CaMn₃Ir₄O₁₂ (Im-3, No. 204)
functional: DFT-r2SCAN
magnetic moment per atom: 0.55 μ_B/atom

CuFeC₂O₆ (R-3, No. 148), biaxial ε_∥ = -1.5%, (0001) plane
functional: DFT-PBE
magnetic moment per atom: 0.50 μ_B/atom

MoAu₇ (Im-3m, No. 229)
functional: DFT-PBEsol
magnetic moment per atom: 0.44 μ_B/atom

fcc cobalt metal, in the ferromagnetic phase
functional: DFT-r2SCAN
magnetic moment per atom: 1.83 μ_B/atom
lab value: Co (fcc, Fm-3m): saturation moment per atom = 1.7 μB (bulk phase value)